Crystal & Case & Theory & Remark & log10 of the site-normalized net reaction rate in s⁻¹ at 150 °C, with competing channels neglected & log10 of the site-normalized net reaction rate in s⁻¹ at 250 °C, with competing channels neglected & log10 of the site-normalized net reaction rate in s⁻¹ at 350 °C, with competing channels neglected & log10 of the site-normalized net reaction rate in s⁻¹ at 450 °C, with competing channels neglected \\
\hline
a-SiO$_{2}$ slab with 4.1 surface OH per nm² & reaction O-H* + HfCp(NMe2)3 → O-Hf(C5H5)(NMe2)2* + HNMe2 (HfCp(NMe2)3 = (cyclopentadienyl)tris(dimethylamido)hafnium), 1.45 nm² slab cell, gas phase at 10 Pa & transition-state theory on r2SCAN+rVV10 & this method missed its lab check on sticking probabilities; one patch of a glass that a learned potential made; the slab has a lower form & 4.1 & 4.1 & 4.0 & 3.9 \\